DFT results

[GGA-PBEsol] tetragonal Ta2PtNiCu2Al2 (space group No. 115): volume = 14 Å³/atom
[rVV10] trigonal vanadium ditelluride (space group No. 164), point defect Pt_{V}, 1 in 9: substitution energy = -0.4 eV
[mBEEF] AuCu I, point defect Mn_{Cu}, 1 in 16 (remark: doubtful: it includes the strain energy of another functional's geometry): substitution energy = -0.5 eV
[HSE] tetragonal Ba2Ag2SeTeF2 (space group No. 99), point defect Sb_{Te}, 1 in 4 (remark: doubtful): net spin moment of the cell = 1 μB
[HSEsol] In4GaAsSb4 (space group R3m), (11-20) surface, 4.5 Å film (remark: doubtful: this k-mesh is coarse for a metal): ionization energy = 5.3 eV
[GGA-PBEsol] M-fergusonite samarium niobate, (010) face, 5.5 Å film: mean distance to the nearest neighbour = 1.912 Å, distance between the film's outermost nuclei = 4.667 Å, shortest distance between two atoms = 1.823 Å
[GGA-PBEsol] rhombohedral BaGe7P12 (space group No. 148), point defect Pb_{P} (site 1 of 2), 1 in 24: substitution energy = 1.3 eV
[HSE] trigonal Pd2Au7 (space group No. 162), point defect Ni_{Au} (next to 6 Au and 6 Pd), 1 in 21: density of states within about 0.4 eV of the Fermi level = 0.324 states/eV per atom
[r²SCAN] Cu3Au-type HfIr3 (remark: doubtful): density of states within about 0.4 eV of the Fermi level = 0.676 states/eV per atom
[HSE] tetragonal Rh3Al (space group No. 139), (100) face, 5.7 Å film: density of states within about 0.2 eV of the Fermi level = 0.562 states/eV per atom
[AM05] monoclinic Zn3Mo2O9 (space group No. 11), point defect As_{Mo} (site 2 of 2), 1 in 4: net spin moment of the cell = 0.924 μB, largest spin moment on one atom = 0.139 μB
[r²SCAN] monoclinic Zn2Ge2SbP3 (space group No. 5): mean distance from P to its 4 nearest neighbours = 2.369 Å, mean distance from Sb to its 4 nearest neighbours = 2.588 Å
[r²SCAN] tetragonal La4Sn3PbO4 (space group No. 107): bulk modulus = 64 GPa
[PET-OMAD-S (machine-learned potential)] monoclinic Ta2MoWSi2C6 (space group No. 8): shear modulus (Hill average) = 65.57 GPa, Young's modulus (Hill average) = 178.9 GPa, highest zone-centre vibration of the computed cell = 745.6 cm⁻¹, energy of mixing from TaMoSiC3 and TaWSiC3 in the P3m1 structure = -0.797 meV/atom, Poisson's ratio (Hill average) = 0.364, longitudinal speed of sound in a polycrystal = 5.957 km/s
[MACE-MPA-0 (machine-learned potential)] tetragonal VMoRu (space group No. 129), (110) face, 8.5 Å film: surface energy = 2.4 J/m2
[GGA-PBEsol] hexagonal V4Pd3 (space group No. 191): energy of formation = 0.0 eV/atom
[HSE] rhombohedral ordered Cd0.5Zn0.5Te (space group No. 160), point defect Al_{Zn}, 1 in 7 (remark: doubtful: it includes the strain energy of another functional's geometry): substitution energy = 1.4 eV
[r²SCAN] triclinic Sn5GeSi6N16 (space group No. 1) (remark: doubtful: two programs disagree under PBEsol): energy of formation = -0.5 eV/atom
[GGA-PBEsol] tetragonal Pb3SnSe3Te (space group No. 99), (110) face, 6.3 Å film: electron affinity = 3.4 eV
[HSE] rhombohedral Sr2Al3Sn (space group No. 166): density of states within about 0.4 eV of the Fermi level = 0.329 states/eV per atom
[HSE06+D3] rhombohedral H3OBr (space group No. 160), two-dimensional (2D) nanosheet, 1 layer: mean electron mass = 0.55 m_e
[HISS+SOC] TiIrZn2 (space group F-43m), (110) surface, 6.5 Å film (remark: doubtful: it includes the strain energy of another functional's geometry): surface energy = 1.8 J/m2
[rev-vdW-DF2] VTa4NbC6 (space group P-3m1): density of states within about 0.4 eV of the Fermi level = 0.369 states/eV per atom
[SevenNet-l3i5 (machine-learned potential)] Fe3Co2Pt (space group P-3m1): lowest optical phonon at the zone centre (negative if imaginary) = 99.43 cm⁻¹
[mBEEF] orthorhombic Cd6STe5 (space group No. 21), neutral point defect S_{Te} (site 1 of 3), 24-atom cell, from the pure elements (remark: doubtful: it includes the strain energy of another functional's geometry): defect formation energy = -0.2 eV
[N12] monoclinic SbGaS2Te (space group No. 9), (010) face, 9.3 Å film (remark: doubtful: it includes the strain energy of another functional's geometry): surface energy = 0.0 J/m2
[r²SCAN] orthorhombic IrPdGe2 (space group No. 31): lattice constant a = 3.638 Å, lattice constant b = 5.565 Å, lattice constant c = 6.235 Å, density = 11.68 g/cm³, mean distance to the nearest neighbour = 2.463 Å, shortest distance between two atoms = 2.437 Å
[HSEsol] monoclinic Sc2AlNbO7 (space group No. 8): calculated smallest direct gap = 6.004 eV
[HSE] tetragonal CaLa2In9 (space group No. 123), neutral point defect V_{La}, 24-atom cell: density of states within about 0.4 eV of the Fermi level = 0.458 states/eV per atom
[r²SCAN+rVV10] orthorhombic Ti6MoCo5 (space group No. 65), (010) face, 12.5 Å film: work function = 4.5 eV
[r²SCAN] Ba5CrN5 (space group C2/m), As substituting for N (site 1 of 3), 1 in 20: lattice constant a = 10.63 Å, lattice constant b = 11.80 Å, lattice constant c = 9.718 Å, mean distance from the doped site to its 6 nearest neighbours = 3.073 Å, change in volume per atom = 4.352 %
[mTASK] fluorite-type PtIn2, point defect Mg_{In}, 1 in 16: density of states within about 0.4 eV of the Fermi level = 0.363 states/eV per atom